DFT results

r2SCAN+rVV10, against HSE06's band edges predicts that interstitial H in 4H-SnS$_{2}$ (P6$_{3}$mc, hexagonal) has an interstitial hydrogen's acceptor level above the valence-band top of 2.14 eV. r2SCAN, against HSE06's band edges gives interstitial H in TlAs$_{2}$O$_{6}$ (P$\bar{3}$1m, trigonal) an interstitial hydrogen's acceptor level above the valence-band top of 2.17 eV.